compound	symmetry	functional	remark	Ba₆GaSb₂–Ba₆GaBi₂ mixing energy (P6̄2m endmembers as reference) [meV per atom]
Ba6GaBiSb	P-6	HSE06	doubtful: it includes the strain energy of another functional's geometry	0.412